Calculated properties

[ωB97M-V/SMD//B3LYP-D4 with no outer waters] aqueous-phase complexation reaction Zr(OH)4(H2O)2 + C6H6O3 ⇌ Zr(C6H5O3)(OH)3(H2O) + 2 H2O, ligand, in any protonation state: maltolate (remark: not checked against measurements, and ωB97M-V/SMD's mean absolute error on binding constants is 9.3 log units): logarithm of the equilibrium constant (log_10 K) at 25 °C = 8.5, standard reaction Gibbs energy at 25 °C = -48.7 kJ mol⁻¹
[r2SCAN-D4/SMD//B3LYP-D4 with 12 explicit outer waters] the aqueous equilibrium [Zr(OH)2(H2O)6]²⁺ + C4H6O5 ⇌ [Zr(C4H4O5)(H2O)5]²⁺ + 3 H2O, ligand, in any protonation state: L-malate (remark: not checked against measurements, and ωB97M-V/SMD's mean absolute error on binding constants is 2.5 log units): logarithm of the equilibrium constant (log_10 K) at 25 °C = 7.0
[ωB97M-V/C-PCM//B3LYP-D4 with no outer waters] the aqueous equilibrium [WO(OH)3(H2O)2] + C6H6O2 ⇌ [WO(C6H4O2)(OH)(H2O)2] + 2 H2O, ligand, in any protonation state: catecholate (remark: not checked against measurements, and ωB97M-V/SMD's mean absolute error on binding constants is 9.3 log units): logarithm of the equilibrium constant (log_10 K) at 25 °C = 5.5
[ωB97M-V/SMD//B3LYP-D4 with 12 explicit outer waters plus a DLPNO-CCSD(T) correction found without them] aqueous-phase conversion of [Ge(C2H3O2)(OH)4]⁻ to [Ge(C2H3O2)2(OH)3]⁻ by C2H4O2 with release of H2O, ligand, in any protonation state: acetate (remark: not checked against measurements, and ωB97M-V/SMD's mean absolute error on binding constants is 2.5 log units): logarithm of the equilibrium constant (log_10 K) at 25 °C = 0.9
[PBE0-D3(BJ)/SMD//B3LYP-D4 with 12 explicit outer waters] aqueous complexation of [MoO(OH)3(H2O)] by H3PO4 to produce [MoO(H2PO4)(OH)2(H2O)2], ligand, in any protonation state: phosphate (remark: not checked against measurements, and ωB97M-V/SMD's mean absolute error on binding constants is 2.5 log units): logarithm of the equilibrium constant (log_10 K) at 25 °C = 2.1
[r2SCAN-D4/SMD//B3LYP-D4 with 12 explicit outer waters] uptake of one C4H6O5 by aqueous [MoO3(OH)]⁻ to form [MoO2(C4H4O5)(OH)(H2O)]⁻, ligand, in any protonation state: L-malate (remark: not checked against measurements, and ωB97M-V/SMD's mean absolute error on binding constants is 2.5 log units): logarithm of the equilibrium constant (log_10 K) at 25 °C = 2.4
[r2SCAN-D4/SMD//B3LYP-D4 with no outer waters] aqueous-phase complexation reaction Hf(OH)4(H2O)2 + C4H6O5 ⇌ Hf(C4H3O5)(OH)(H2O)3 + 2 H2O, ligand, in any protonation state: L-malate (remark: not checked against measurements, and ωB97M-V/SMD's mean absolute error on binding constants is 9.3 log units): logarithm of the equilibrium constant (log_10 K) at 25 °C = 8.9
[PBE0-D3(BJ)/SMD//B3LYP-D4 with 12 explicit outer waters] reaction [Ru(OH)4(H2O)2] + NO3⁻ + H⁺ ⇌ [Ru(NO3)(OH)3(H2O)2] + H2O in aqueous solution, ligand, in any protonation state: nitrate (remark: not checked against measurements, and ωB97M-V/SMD's mean absolute error on binding constants is 2.5 log units): logarithm of the equilibrium constant (log_10 K) at 25 °C = 0.4
[ωB97M-V/C-PCM//B3LYP-D4 with no outer waters] [Hf(OH)6]²⁻ + C6H6O3 ⇌ [Hf(C6H5O3)(OH)5]²⁻ + H2O in water, ligand, in any protonation state: maltolate (remark: not checked against measurements, and ωB97M-V/SMD's mean absolute error on binding constants is 9.3 log units): logarithm of the equilibrium constant (log_10 K) at 25 °C = 4.5
[ωB97M-V/C-PCM//B3LYP-D4 with no outer waters] [TiO(OH)4]²⁻ + C9H7NO ⇌ [TiO(C9H6NO)(OH)3]²⁻ + H2O in water, ligand, in any protonation state: 8-hydroxyquinolinate (remark: not checked against measurements, and ωB97M-V/SMD's mean absolute error on binding constants is 9.3 log units): logarithm of the equilibrium constant (log_10 K) at 25 °C = 5.1
[r2SCAN-D4/SMD//B3LYP-D4 with 12 explicit outer waters] [TiO(OH)4]²⁻ + C6H6O ⇌ [TiO(C6H5O)(OH)3]²⁻ + H2O in water, ligand, in any protonation state: phenolate (remark: not checked against measurements, and ωB97M-V/SMD's mean absolute error on binding constants is 2.5 log units): logarithm of the equilibrium constant (log_10 K) at 25 °C = 1.6